Calculated properties

- YNiGe2 (Immm): r2SCAN charge-current spin polarization Pj (majority spin positive) 0.0 %, lowest intraband plasma frequency over all polarization directions 2.79 eV, highest Drude plasma frequency along any direction 4.46 eV, bulk resistivity times mean free path, ρ0λ 18.1 10⁻¹⁶ Ω m², best-axis ρλ product 14.0 10⁻¹⁶ Ω m², resistivity scaling figure of merit ρ0 × λ (worst axis) 29.6 10⁻¹⁶ Ω m²
- LiCu3S8 (R-3), wavelength: 633, thickness: 10: PBEsol mean absorption cross section per unit volume of a small sphere in water at wavelengths from 400 to 700 nm 11.8 μm² per μm³, mean absorption cross section per unit volume of a small sphere in water at wavelengths from 700 to 1350 nm 21.7 μm² per μm³, mean interband contribution to Im ε between 800 and 2500 nm 12.5
- Sc2HfAs2Te (P6_3/mmc, hexagonal): r²SCAN, from the optical spectrum plasma frequency of the conduction electrons 2.61 eV
- C15 LaRh2 (Fd-3m): r2SCAN charge-current spin polarization Pj (majority spin positive) 0.0 %
- ScMgZr2 (P4mm, tetragonal): r2SCAN calculated E_gap 0.00 eV
- Nb5Se4 (I4/m, tetragonal): r²SCAN, from the optical spectrum plasma frequency of the conduction electrons 3.10 eV
- CsPb2ClF4 (P4mm, tetragonal): HSE06 calculated E_gap 4.74 eV
- alpha-HgI2 (P42/nmc): r²SCAN+rVV10 net magnetization 0.00 μB/atom